Simulation summary

With r2SCAN+rVV10, we obtain for MnSbS2Cl (Pnma, #62) an electron mass (along b) of 0.23 m_e, an electron mass (along a) of 1.6 m_e and an electron mass (along c) of 2.5 m_e.
With DFT (r2SCAN), we obtain for the palladium ruthenium fluoride Pd2RuF8 (C2/m, #12) an electron mass (along b) of 15 m_e.
Calculations on the cesium vanadium oxide Cs4V2O7 (C2/m, #12) with DFT (r2SCAN) yield an electron mass (at 23° from the normal to the ab plane) of 6.2 m_e, an electron mass (along b) of 6.5 m_e and an electron mass (at 7° from [10−1]) of 7.5 m_e.
Calculations on Sr3Th3PuN8 (R-3m) with DFT (r2SCAN) yield an electron mass (in the ab plane) of 4.5 m_e and an electron mass (along c) of 26 m_e.
Calculations on RbLi2ScCl6 (R-3) with r2SCAN+rVV10 yield an electron mass (in the ab plane) of 6.3 m_e.
With r2SCAN+rVV10, we obtain for the potassium lanthanum terbium selenide K3La2TbSe6 (C2/m, #12) an electron mass (along b) of 0.58 m_e, an electron mass (at 4° from a) of 0.59 m_e and an electron mass (at 4° from the normal to the ab plane) of 0.70 m_e.
With r2SCAN+rVV10, we obtain for Ba2SbAt (R-3m, #166) an electron mass (in the ab plane) of 0.41 m_e and an electron mass (along c) of 0.42 m_e.
Calculations on SrNi2TeO6 (R3, #146) with r2SCAN+U yield an electron mass (in the ab plane) of 0.45 m_e and an electron mass (along c) of 0.50 m_e.
With r2SCAN+U, we obtain for the calcium cobalt tin oxide CaCoSnO4 (Imma, #74) an electron mass (along b) of 0.33 m_e, an electron mass (along c) of 0.41 m_e and an electron mass (along a) of 0.48 m_e.
Calculations on potassium hexafluorochromate(IV) (K2CrF6) (P63mc, #186) with r2SCAN+U yield an electron mass (in the ab plane) of 21 m_e.
Calculations on the sodium yttrium scandium selenide Na3Y2ScSe6 (C2/m, #12) with r2SCAN+rVV10 yield an electron mass (along b) of 0.52 m_e, an electron mass (at 9° from a) of 0.58 m_e and an electron mass (at 9° from the normal to the ab plane) of 0.86 m_e.
With r2SCAN+rVV10, we obtain for PtGeSe4 (C2/m) an electron mass (along b) of 0.55 m_e, an electron mass (at 33° from c) of 0.69 m_e and an electron mass (at 33° from the normal to the bc plane) of 0.79 m_e.
Calculations on rhabdophane-type yttrium phosphate with DFT (r2SCAN) yield an electron mass (in the ab plane) of 0.85 m_e and an electron mass (along c) of 0.65 m_e.
Calculations on RbAcSiS4 (P21/m, #11) with r2SCAN+rVV10 yield an electron mass (along b) of 0.73 m_e, an electron mass (at 8° from [10−1]) of 1.1 m_e and an electron mass (at 10° from [101]) of 2.8 m_e.
Calculations on Hg2O2HBr (Cmmm, #65) with DFT (r2SCAN) yield an electron mass (along a) of 0.25 m_e, an electron mass (along b) of 0.26 m_e and an electron mass (along c) of 0.61 m_e.
With DFT (r2SCAN), we obtain for KAgSeO4 (P31c, #159) an electron mass (in the ab plane) of 0.44 m_e and an electron mass (along c) of 0.63 m_e.
With r2SCAN+rVV10, we obtain for In2HfI4Br2 (C2/m) an electron mass (along b) of 0.61 m_e, an electron mass (at 6° from [10−1]) of 1.1 m_e and an electron mass (at 25° from the normal to the ab plane) of 7.6 m_e.
With r2SCAN+rVV10, we obtain for Rb3Mg2US6 (C2/m) an electron mass (at 17° from a) of 5.0 m_e, an electron mass (along b) of 6.5 m_e and an electron mass (at 17° from the normal to the ab plane) of 9.0 m_e.
With r2SCAN+rVV10, we obtain for the lead tin telluride PbSnTe2 (R-3m, #166) an electron mass (in the ab plane) of 0.19 m_e and an electron mass (along c) of 0.19 m_e.
Calculations on the cesium chromium neptunium sulfide CsCrNpS4 (P-1, #2) with r2SCAN+rVV10 yield an electron mass (at 16° from [110]) of 0.84 m_e, an electron mass (at 14° from [1−10]) of 1.0 m_e and an electron mass (at 5° from the normal to the ab plane) of 5.0 m_e.
With r2SCAN+rVV10, we obtain for the thallium uranium neptunium sulfide Tl3U2NpS6 (C2/m, #12) an electron mass (along b) of 0.22 m_e and an electron mass (along a) of 0.34 m_e.
Calculations on GdMoO4Cl (C2/m, #12) with DFT (r2SCAN) yield an electron mass (at 19° from a) of 1.3 m_e, an electron mass (along b) of 1.6 m_e and an electron mass (at 19° from the normal to the ab plane) of 2.1 m_e.
Calculations on the barium gallium arsenide BaGa2As2 (P2/m, #10) with r2SCAN+rVV10 yield an electron mass (along b) of 0.14 m_e, an electron mass (normal to the bc plane) of 0.59 m_e and an electron mass (along c) of 1.1 m_e.
Calculations on Sr4Mn3O10 (Cmce) with r2SCAN+U yield an electron mass (along c) of 9.0 m_e and an electron mass (along a) of 9.7 m_e.
With DFT (r2SCAN), we obtain for Cs3LuSb2O6 (P-3m1) an electron mass (in the ab plane) of 1.2 m_e and an electron mass (along c) of 2.0 m_e.
With r2SCAN+U, we obtain for the zinc nickel iron oxide ZnNiFe4O8 (R3m, #160) an electron mass (in the ab plane) of 1.5 m_e and an electron mass (along c) of 1.5 m_e.
With r2SCAN+rVV10, we obtain for ordered Ba0.2Sr0.8S (Immm, #71) an electron mass (along b) of 0.42 m_e, an electron mass (along a) of 0.43 m_e and an electron mass (along c) of 0.53 m_e.
Calculations on C7H13NO2S2 (P21, #4) with r2SCAN+rVV10 yield an electron mass (along b) of 4.0 m_e, an electron mass (along a) of 5.1 m_e and an electron mass (normal to the ab plane) of 16 m_e.
Calculations on the copper niobium oxide Cu2Nb8O21 (C2/m, #12) with DFT (r2SCAN) yield an electron mass (normal to the ab plane) of 1.3 m_e, an electron mass (along b) of 2.5 m_e and an electron mass (along a) of 4.6 m_e.
Calculations on Pb(NH3)2F2 (C2/m, #12) with r2SCAN+rVV10 yield an electron mass (at 2° from c) of 0.55 m_e, an electron mass (along b) of 0.64 m_e and an electron mass (at 2° from the normal to the bc plane) of 1.2 m_e.
Calculations on Sr3CdBr6Cl2 (C2/m, #12) with r2SCAN+rVV10 yield an electron mass (along b) of 0.41 m_e, an electron mass (at 2° from a) of 0.45 m_e and an electron mass (at 2° from the normal to the ab plane) of 0.82 m_e.
Calculations on the cesium cerium selenide CsCeSe2 (P63/mmc, #194) with r2SCAN+rVV10 yield an electron mass (in the ab plane) of 9.5 m_e and an electron mass (along c) of 14 m_e.